First-principles data

r²SCAN+rVV10 gives C2H5BrN6PbS [P21/c] an electron effective mass of 2.70 electron masses.
DFT-r2SCAN predicts that orthorhombic NaBH4 [No. 62] has an electron effective mass of 0.71 electron masses.
DFT-r2SCAN predicts that orthorhombic ordered Ba0.5Ca0.5SnO3 [No. 26] has an electron effective mass of 0.37 electron masses.
r²SCAN+rVV10 gives monoclinic LaCuMgTe3 [No. 11] an electron effective mass of 0.44 electron masses.